BiF3 [Pnma], -3% biaxial strain in the (001) plane; PBE; longest F bond length in the first coordination shell 3.109 Å; strain along the (001) plane normal 5.341 %
ordered Cd₀.₅Zn₀.₅F₂ [Cmmm]; PBEsol; longest F bond length in the first coordination shell 2.228 Å
MgPdF4 [Cmmm], -1% biaxial strain in the (010) plane; PBE; longest F bond length in the first coordination shell 2.201 Å; strain along the (010) plane normal 1.028 %
vanadyl trifluoride [Pnc2], biaxially strained by +1.5% in the (100) plane; PBE+D3(BJ); longest F bond length in the first coordination shell 1.912 Å; strain along the (100) plane normal -0.230 %
Cd₃F₂Br₂Cl₂ [Fmmm]; PBE; longest F bond length in the first coordination shell 2.155 Å
Pb₂Zr₂N₃F₃ [Pmmm], pressurized to 10 GPa; PBE; longest F bond length in the first coordination shell 2.268 Å; volume strain εV -7.155 %
ordered Na₀.₅Li₀.₅FeF₃ [Amm2]; PBEsol; longest F bond length in the first coordination shell 2.269 Å
LiZnF₃ [Cmcm], pressurized to 4 GPa; PBE; longest F bond length in the first coordination shell 2.080 Å; volume strain εV -5.852 %
CdZnH2F2 [Cmmm], at 10 GPa; PBEsol; longest F bond length in the first coordination shell 1.917 Å; volume strain εV -10.49 %
chromium difluoride [P2₁/c], biaxially strained by +1.2% in the (100) plane; PBE+D3(BJ); longest F bond length in the first coordination shell 1.996 Å; strain along the (100) plane normal -1.713 %